DFT results

We ran transition-state theory on r2SCAN-D4//PBE0-D3(BJ) on the gas-phase reaction Ti(OMe)4 + SiH4 → TiH(OMe)3 + SiH3(OMe) (remark: not checked against measurements; the saddle lies below the separated products; a lower saddle may have been missed) and found that its log10 of the effective first-order rate constant in s⁻¹ for 100 Pa of coreactant at 200 °C is -3.7, its log10 of the effective first-order rate constant in s⁻¹ for 100 Pa of coreactant at 300 °C is -2.7 and its log10 of the effective first-order rate constant in s⁻¹ for 100 Pa of coreactant at 400 °C is -1.9.

When the gas-phase dissociative electron attachment e⁻ + 2-C5F8 → CF3CCCF2⁻ + CF3 (parent molecule: octafluoro-2-pentyne) is calculated with r2SCAN-D4//ωB97X-D3(BJ) (remark: not checked against measurements), the thermodynamic threshold energy at 0 K is 1.06 eV.

We ran rev-vdW-DF2//r2SCAN+rVV10 on Mo(CO)6 on clean Si(100)-p(2×2) with buckled dimers (non-dissociative adsorption, θ = 0.85 nm⁻²) (remark: the same calculation in r2SCAN+rVV10 missed its lab check; at best metastable, as a reacted form is lower in r2SCAN+rVV10) and found that its adsorption energy (negative if bound) is -0.50 eV.

When e + MoF4Cl2 → F + MoF3Cl2+ + 2e (dissociative ionization, gas phase) is calculated with PBE0-D3(BJ)//ωB97X-D3(BJ) (remark: not checked against measurements), the thermodynamic threshold energy at 0 K is 12.67 eV.

We ran rev-vdW-DF2 on Si2Cl6/NiAl(110), clean surface (non-dissociative adsorption, θ = 1.08 nm⁻²) (remark: the same calculation in r2SCAN+rVV10 missed its lab check; at best metastable, as a reacted form is lower in r2SCAN+rVV10) and found that its adsorption energy (negative if bound) is -0.46 eV.

When SiHCl3/α-Al2O3(0001) (clean surface) (coverage 0.73 per nm², reacted: split into SiHCl2 (on Al and O) and Cl (on Al), 1 Si-Cl bond opened) is calculated with HSE06-D3//r2SCAN+rVV10 (remark: not checked against measurements; other products may be lower), the reactive adsorption energy relative to the gas-phase molecule (negative = exothermic) is -2.18 eV.

We ran scalar-relativistic r2SCAN on an isolated pair of neutral Si and Sb atoms (lowest electronic state found, spin-unrestricted) and found that its net number of unpaired spins at a separation of 2.2 Å is 1.

When CdI2-type VI2 in P-3m1 is calculated with optB88-vdW//rev-vdW-DF2 (remark: not checked against measurements; open d shells are described poorly without a U), the harmonic formation enthalpy at 298 K relative to solid V and gaseous I2 at 1 bar is -0.813 eV atom⁻¹.

When As in an interstitial position in C in #227 (charge state +2, 1 unpaired electron) is calculated with HSE06 (remark: from a small supercell, whose images affect the defect strongly), the on-site force constant of As along the softest direction is 44.9 eV/Å², the on-site force constant of As along the intermediate principal axis is 54.4 eV/Å² and the on-site IFC of As (stiffest axis) is 56.9 eV/Å².

We ran r²SCAN on interstitial H in zinc-blende CdTe in F-43m (charge -1, C2v symmetry) and found that its average H–Cd bond length (2 bonds of the defect H, 64-site supercell, single k-point) is 1.950 Å and its net integrated spin magnetization is 0 Bohr magnetons.

When Zr-substituted perovskite SrTiO3 (1 Zr on Ti sites per 4 formula units) (P1 structure, (111) film constrained to the SrRuO3 lattice) is calculated with r2SCAN+rVV10 (remark: not checked against measurements; for one orientation of the dopants), the strain energy referenced to the fully relaxed, stress-free cell is 16.3 meV per formula unit, the ½(σ_11 + σ_22) in the film plane (positive when tensile) is -3.6 GPa and the epitaxial strain (biaxial, positive if tensile) is -1.09 %.

When gaseous SiCpCl2 (name: dichloro(cyclopentadienyl)silicon) is calculated with ωB97M-V//ωB97X-D3(BJ), the Si 3p character of the vertically ionized orbital is 41 %, the Cl 3p character of the vertically ionized orbital is 23 %, the Si 3s character of the vertically ionized orbital is 19 %, the C 2p character of the vertically ionized orbital is 9 %, the proportion of the orbital losing an electron on vertical ionization that is not described by the free atoms' occupied shells is 5 % and the √⟨r²⟩ of the orbital emptied upon vertical ionization is 1.8 Å.

We ran RPBE//r2SCAN+rVV10 on the reaction SiCl3CH3(g) → SiCl2CH3* + Cl* (dissociative adsorption) at two neighbouring top atoms (bare Si and bare Si) on otherwise H-terminated 4H-SiC(0001) (0.98 nm² surface cell) (remark: r2SCAN+rVV10 missed its lab check on barriers; a spin crossing wasn't calculated) and found that its energy barrier of the reverse step is 2.03 eV.

We ran optB88-vdW//r2SCAN+rVV10 on the reaction RuCp2 → C10H9Ru* + H* (by C-H scission, on the surface's metal atoms; RuCp2 = bis(cyclopentadienyl)ruthenium) on bare TiN(100) (1.16 nm² cell) (remark: not checked against measurements; a structure isn't fully relaxed) and found that its reaction energy to the adsorbed products, relative to the separated reactants is 0.59 eV.

We ran a collision-limit estimate on ωB97M(2)//PBE0-D3(BJ) on the gas-phase reaction Hf(NMe2)3(OiPr) → Hf(NMe2)3 + OiPr (remark: not checked against measurements) and found that its log₁₀ of the upper-bound high-pressure-limit rate coefficient in s⁻¹ at 200 °C is -38.2, its log₁₀ of the upper-bound high-pressure-limit rate coefficient in s⁻¹ at 300 °C is -28.1 and its log₁₀ of the upper-bound high-pressure-limit rate coefficient in s⁻¹ at 400 °C is -21.1.

We ran r²SCAN on ML α-In2Se3 (at +1% biaxial strain, in a form with sixfold metals and the middle anion centred (AbCaB), on the polar form's lattice) (remark: not checked against measurements) and found that its total energy minus that of the polar structure is 193.68 meV per 5-atom cell.